Simulation summary

PET-OMAD-S (machine-learned potential) gives Al2In3PSb4 in C2 (biaxially strained by +3% in the (001) plane) an energy relative to the unstrained cell of 12.88 meV/atom and a mean in-plane stress, positive in tension of 2.217 GPa.

revTPSS gives In2GaAlN4 in Amm2 (+1% uniaxial strain along [100], other dimensions held) an energy relative to the unstrained cell of 0.868 meV/atom and a uniaxial stress, positive in tension of 2.715 GPa.

r²SCAN predicts that Hf6Pb2Rh in P-62m (-1% uniaxial deformation along [0001]) (remark: doubtful) has an energy relative to the unstrained cell of 0.715 meV/atom.

GGA-PBEsol predicts that Ba2GeSnZn2 in P-6m2 (-1.5% uniaxial deformation along [0001]) (remark: doubtful) has an energy relative to the unstrained cell of 1.297 meV/atom.